Calculated properties

HSE06@PBE predicts that the (11-20) surface of NaLaOSe [R3m] (10.0 Å film) has a computed VBM–CBM gap of 2.64 eV.